Simulation summary

LaCu<sub>2</sub>Al (space group R-3m, No. 166)
functional: r²SCAN
ΔE<sub>f</sub>: -0.34 eV/atom